Calculated properties

| compound | space group | system | functional | result |
|---|---|---|---|---|
| BeCl2 | P-3m1 | +1.6% uniaxial strain along [1-100] | PBE+D3(BJ) | strain energy 1.097 meV per atom; σ_uniaxial (tensile > 0) 1.223 GPa |
| Pt2ZnAg | P4/mmm | biaxial ε∥ = -3%, (001) plane | MACE-MPA-0 (machine-learned potential) | strain energy 16.30 meV per atom; avg. in-plane stress (+ = tension) -5.957 GPa |
| Na2CaOF2 | P4/mmm | -0.5% strain applied along the [001] axis | PET-MAD-S 1.6+D3(BJ) (machine-learned potential) | strain energy 0.231 meV per atom; σ_uniaxial (tensile > 0) -0.903 GPa |
| B20 CoSi | - | -4.5% [110] uniaxial strain, lateral dimensions fixed | GFN1-xTB (tight binding) | strain energy 24.56 meV per atom; σ_uniaxial (tensile > 0) -16.34 GPa |